DFT results

Calculations on V3Mo5 in P4/mmm, #123 with r2SCAN meta-GGA yield a shortest V–Mo bond length of 2.65 Å.
With r²SCAN+rVV10, we obtain for Y4BiS2 in Cmcm, #63 a shortest Y–S bond length of 2.67 Å and a shortest Y–Bi bond length of 3.09 Å.
With r2SCAN meta-GGA, we obtain for Ag2(BF4)F2 in Pmc21, #26 a shortest B–F bond length of 1.38 Å and a shortest Ag–F bond length of 2.13 Å.
With r²SCAN+U+rVV10, we obtain for RbCrSnCl6 in P312 a shortest Cr–Cl bond length of 2.37 Å, a shortest Sn–Cl bond length of 2.83 Å and a shortest Rb–Cl bond length of 3.23 Å.